Simulation summary

the abstraction reaction Ta(CH₃)₃Cl₂ + H → Ta(CH₂)(CH₃)₂Cl₂ + H₂ in the gas phase was studied in ωB97X-D3(BJ), where its r(C–H) of the reacting bond in the first reactant equals 1.10 Å, its C-H Mayer BO (reacting bond, reactant 1) equals 0.93, its Hirshfeld stockholder charge of the first reactant's tantalum atom equals 0.68 e and its Hirshfeld (stockholder) charge on the carbon atom at the site of reaction in the first reactant equals -0.27 e.